{"compound": "interstitial H in amorphous In-Ga oxide (In:Ga = 1:2)", "system": "180-atom sample no. 7, Fermi level at the conduction band minimum, against ½H2", "method": "DD-PBE0", "remark": "a learned potential made the glass; the activation energy is too high, to judge by measurements", "lowest formation energy plus long-range migration barrier (charge +1) [eV]": 0.92}
{"compound": "a-InGaZnO (In:Ga:Zn = 5:1:6)", "system": "O atom (bonded to 4 Zn; 3.01 Å from the defect) at interstitial H (charge -1; as a hydroxyl; nearest metals In at 2.6 Å, Zn at 2.6 Å, In at 2.7 Å, Zn at 2.7 Å and In at 2.8 Å)", "method": "r2SCAN", "remark": "such values missed their lab check; a learned potential made the glass; the structure isn't a minimum in HSE06; it may ionize in a larger cell; metals trap two of the electrons, and in HSE06 such forms are almost never as stable as charge +1", "quadrupole coupling C_Q of ¹⁷O [MHz]": -2.59, "field-gradient asymmetry η": 0.28}
{"compound": "gaseous Co(dmp)2", "system": "dmp: 3-dimethylaminopropyl", "method": "PBE0-D3(BJ)", "remark": "a ground state's spin is unsure", "Co-C distance (centre to ligand) [Å]": 2.014, "Co-N distance (centre to ligand) [Å]": 2.000, "intrinsic atomic orbital charge on the central Co [e]": 0.80, "Bader charge on the central Co [e]": 0.81}
{"compound": "a-InGaZnO (In:Ga:Zn = 1:2:1)", "system": "O atom (bonded to 1 In and 2 Ga; 3.60 Å from the defect) at an O vacancy holding one H (charge -1; as H on metal; the missing O was bonded to 1 In, 1 Ga and 1 Zn; nearest metals In at 2.0 Å, Zn at 2.1 Å, Ga at 2.6 Å, Ga at 3.2 Å and Zn at 3.5 Å)", "method": "LAK on r2SCAN geometries", "remark": "such values missed their lab check; a learned potential made the glass; metals trap two of the electrons, and in HSE06 such forms are almost never as stable as charge +1; includes a lasting rearrangement of the glass", "quadrupole coupling C_Q of ¹⁷O [MHz]": 5.32}
{"compound": "AlN", "space_group": "P6_3mc, no. 186", "system": "wurtzite phase, (10-10) biaxial tension, equal in-plane strains, zero stress normal to the plane", "method": "r2SCAN", "strain energy (at 12% biaxial strain) [meV/atom]": 338.8, "strain energy (at 14% biaxial strain) [meV/atom]": 443.0, "strain energy (at 16% biaxial strain) [meV/atom]": 553.6, "strain energy (at 18% biaxial strain) [meV/atom]": 666.9, "strain energy (at 20% biaxial strain) [meV/atom]": 775.6}
{"compound": "CoSi", "space_group": "P2_13, no. 198", "system": "suspended (100)-oriented film, 1.1 nm in thickness,, 20-atomic-layer slab, both sides Co/Si-terminated and cleaved 0.87 Å above the next Co/Si plane, top side covered by an ordered F overlayer (5.2 atoms nm⁻²), at 300 K, current parallel to the more conductive in-plane <100> axis", "method": "PBEsol + non-self-consistent spin-orbit coupling on rescaled r2SCAN geometries", "remark": "not checked against measurements; functionals differ widely on its moments", "ballistic conductance per width (Fermi level shifted by -0.2 eV) [G₀/nm]": 4.53, "ballistic conductance per width (Fermi level shifted by -0.1 eV) [G₀/nm]": 3.26, "ballistic conductance per width (Fermi level shifted by +0.1 eV) [G₀/nm]": 4.30, "ballistic conductance per width (Fermi level shifted by +0.2 eV) [G₀/nm]": 3.89}
{"compound": "gaseous Mo(N2)", "system": "name: (dinitrogen)molybdenum", "method": "CCSD(T)//ωB97X-D3(BJ)", "remark": "not checked against measurements", "adiabatic ionization energy [eV]": 6.44, "vertical electron affinity [eV]": 0.69, "adiabatic electron affinity [eV]": 0.72, "anion vertical detachment energy [eV]": 0.72}
{"compound": "Si dangling bond (backed by two Ge and one Si) with added NH2 near the interface of HfO2/SiO2 on Si0.75Ge0.25(001) strained to Si", "system": "Si0.75Ge0.25 side of interface 4, the lower (001) face of Si0.75Ge0.25 against SiO2, 0.6 Å in", "method": "HISS", "remark": "one site in one model; the site was built around H, so may be tight; a lower structure may be missing; the passivant also bonds to other atoms; not checked against measurements", "binding energy (positive if bound) relative to a free NH2 radical (charge 0 before and after) [eV]": 3.25, "binding energy (positive if bound) relative to a free NH2 radical (Fermi level at the VBM of Si0.75Ge0.25) [eV]": 3.25, "binding energy (positive if bound) relative to a free NH2 radical (Fermi level at mid-gap of Si0.75Ge0.25) [eV]": 3.25, "binding energy (positive if bound) relative to a free NH2 radical (Fermi level at the CBM of Si0.75Ge0.25) [eV]": 2.88}